- NaMgAs in P4/nmm: the study of doping limits (r2SCAN, against HSE06's band edges) n-type Fermi-level pinning position below the conduction band edge -0.41 eV, VBM-referenced Fermi energy at the hole-doping limit -0.06 eV, min(n-type doping limit below CBM, p-type doping limit above VBM) -0.41 eV
- GeAs2Te4 in R-3m: the study of doping limits (r2SCAN+rVV10, against HSE06's band edges) n-type Fermi-level pinning position below the conduction band edge 0.50 eV, VBM-referenced Fermi energy at the hole-doping limit -0.12 eV
- ordered Mg0.75Zn0.25S in P-43m: the study of doping limits (r2SCAN+rVV10, against HSE06's band edges) n-type Fermi-level pinning position below the conduction band edge 0.04 eV, VBM-referenced Fermi energy at the hole-doping limit 0.37 eV, max(n-type doping limit below CBM, p-type doping limit above VBM) 0.37 eV
- SnGe2O6 in C2/c: the study of doping limits (r2SCAN, against HSE06's band edges) n-type Fermi-level pinning position below the conduction band edge -1.05 eV
- BeSO4 in I-4: the study of doping limits (r2SCAN, against HSE06's band edges) n-type Fermi-level pinning position below the conduction band edge 3.35 eV
- orthorhombic MgSiN2 in Pna21: the study of doping limits (r2SCAN, against HSE06's band edges) n-type Fermi-level pinning position below the conduction band edge 0.83 eV, VBM-referenced Fermi energy at the hole-doping limit 0.65 eV, min(n-type doping limit below CBM, p-type doping limit above VBM) 0.65 eV
- Cu4CdZnSn2S8 in P-42m: the study of doping limits (r2SCAN+rVV10, against HSE06's band edges) n-type Fermi-level pinning position below the conduction band edge 0.45 eV, VBM-referenced Fermi energy at the hole-doping limit 0.20 eV
- BiSbTe3 in R3m: the study of doping limits (r2SCAN+rVV10, against HSE06's band edges) n-type Fermi-level pinning position below the conduction band edge 0.172 eV, VBM-referenced Fermi energy at the hole-doping limit -0.22 eV
- CaB2C6 in Fmm2: the study of doping limits (r2SCAN+rVV10, against HSE06's band edges) n-type Fermi-level pinning position below the conduction band edge -0.57 eV, VBM-referenced Fermi energy at the hole-doping limit 0.50 eV
- ZrPdSn in F-43m: the study of doping limits (r2SCAN, against HSE06's band edges) n-type Fermi-level pinning position below the conduction band edge -0.80 eV, VBM-referenced Fermi energy at the hole-doping limit -0.55 eV
- stannite Cu2CdGeSe4 in I-42m: the study of doping limits (r2SCAN+rVV10, against HSE06's band edges) n-type Fermi-level pinning position below the conduction band edge 0.22 eV, VBM-referenced Fermi energy at the hole-doping limit 0.07 eV
- jeppeite (K2Ti6O13): the study of doping limits (r2SCAN, against HSE06's band edges) n-type Fermi-level pinning position below the conduction band edge -0.26 eV, VBM-referenced Fermi energy at the hole-doping limit 1.70 eV